DFT results

Within HSE06+D3, Ge3As2Sb (C2/m) is found to have a lattice constant a of 16.31 Å, a lattice constant b of 3.887 Å, a lattice constant c of 9.850 Å, a density of 5.340 g/cm³, a mean distance to the nearest neighbour of 2.480 Å and a β of the conventional cell of 102.9 °.

MnAgIn2Te4 (I-42m) (+3% biaxial strain parallel to (001)) was studied in PBEsol, where its lattice constant a equals 6.681 Å, its lattice constant c equals 11.93 Å, its density equals 5.630 g/cm³, its mean distance to the nearest neighbour equals 2.722 Å, its shortest distance from In to its first shell of neighbours equals 2.884 Å and its longest distance from In to its first shell of neighbours equals 2.884 Å.

Within HSE06, BeCu2I4 (I-42m) is found to have a lattice constant a of 6.140 Å, a lattice constant c of 11.34 Å, a density of 5.000 g/cm³ and a mean distance to the nearest neighbour of 2.480 Å.

MnAgCuAl (F-43m) was studied in PBEsol, where its lattice constant a equals 6.084 Å, its density equals 7.471 g/cm³, its mean distance to the nearest neighbour equals 2.635 Å, its shortest distance from Ag to its first shell of neighbours equals 2.635 Å and its longest distance from Ag to its first shell of neighbours equals 2.635 Å.

Within r2SCAN, TaNb2Ni2Al7 (Cm) is found to have a lattice constant a of 13.54 Å, a lattice constant b of 5.395 Å, a lattice constant c of 4.935 Å, a density of 6.217 g/cm³, a mean distance to the nearest neighbour of 2.647 Å and a β of the conventional cell of 94.03 °.

In experiments on unstrained NbF4 (I4/mmm), the density is 4.13 g/cm³ (powder, calculated from measured cell, X-ray diffraction). In experiments on unstrained NbF4 (SnF4 type, I4/mmm), a = 4.081 Å. NbF4 (niobium tetrafluoride) (I4/mmm) (+2% biaxial strain parallel to (001)) was studied in r2SCAN+D3(BJ), where its lattice constant a equals 4.156 Å, its lattice constant c equals 7.898 Å, its density equals 4.112 g/cm³, its mean distance to the nearest neighbour equals 1.953 Å, its shortest distance from Nb to its first shell of neighbours equals 1.869 Å and its longest distance from Nb to its first shell of neighbours equals 2.078 Å.

KNaPH (P3m1) (+1.5% uniaxial strain along [11-20]) was studied in HSE06, where its lattice constant a equals 4.972 Å, its lattice constant c equals 4.332 Å, its density equals 1.667 g/cm³, its mean distance to the nearest neighbour equals 2.176 Å, its shortest distance from Na to its first shell of neighbours equals 2.870 Å and its longest distance from Na to its first shell of neighbours equals 2.893 Å.

Hg3ZnSe4 (Amm2) (+1.5% biaxial strain parallel to (100)) was studied in r2SCAN, where its lattice constant a equals 4.205 Å, its lattice constant b equals 8.701 Å, its lattice constant c equals 12.35 Å, its density equals 7.227 g/cm³, its mean distance to the nearest neighbour equals 2.586 Å and its shortest distance from Hg to its first shell of neighbours equals 2.659 Å.

Within r2SCAN, YHfFe2CGe2 (Cm) is found to have a lattice constant a of 10.40 Å, a lattice constant b of 3.811 Å, a lattice constant c of 6.613 Å, a density of 8.572 g/cm³, a mean distance to the nearest neighbour of 2.128 Å and a β of the conventional cell of 127.5 °.

LiCoAs2O7 (C2) was studied in PBE+U, where its lattice constant a equals 6.655 Å, its lattice constant b equals 8.411 Å, its lattice constant c equals 4.792 Å and its β of the conventional cell equals 103.1 °.

NbSeSH (R3m) (uniaxial strain ε = -4.5% along [11-20]) was studied in HSE06+D3, where its lattice constant a equals 3.338 Å, its lattice constant c equals 19.47 Å, its density equals 5.604 g/cm³, its mean distance to the nearest neighbour equals 2.188 Å, its shortest distance from S to its first shell of neighbours equals 2.466 Å and its longest distance from S to its first shell of neighbours equals 2.597 Å.

TiCo2IrSi5 (P3m1) (+0.5% biaxial strain in the (0001) plane) was studied in r2SCAN, where its lattice constant a equals 3.886 Å, its lattice constant c equals 9.657 Å, its density equals 6.552 g/cm³, its mean distance to the nearest neighbour equals 2.333 Å, its shortest distance from Ti to its first shell of neighbours equals 2.392 Å and its longest distance from Ti to its first shell of neighbours equals 2.749 Å.